Calculated properties

amorphous SiO2 with 4.1 OH per nm², reaction O-H* + butanal → O-(butanal·H)*, 1.45 nm² cell, gas at 10 Pa
functional: transition-state theory on HSE06-D3(BJ)//r2SCAN+rVV10
remark: r2SCAN+rVV10 missed its lab check on sticking probabilities; one patch of a glass that a learned potential made; the slab has a lower form
Arrhenius activation energy of the reaction from the adsorbed state at 250 °C: 1.29 eV
decadic logarithm of the rate coefficient in s⁻¹ for reaction out of the adsorbed state at 250 °C: 0.0
decadic logarithm of the reverse reaction rate constant, k in s⁻¹, at 250 °C: 5.3
log10 of the forward rate per site in s⁻¹ at 250 °C, ignoring the reverse reaction: -2.7